DFT results

F-terminated α-cristobalite SiO2(101) (4.9 F nm⁻²), etch step (*O)2SiF2 + CF3(g) → (*O)SiF2• + *OCF3 (CF3• breaking the Si-O back bond, from the O side; once the site has reacted with 1 HF), cell area 1.63 nm² | HSE06-D3(BJ)//r2SCAN+rVV10 (remark: not checked against measurements) | adsorption energy E_ads before reaction (negative = exothermic) -0.14 eV | ΔE_rxn (separated reactants → product, best site found) 1.47 eV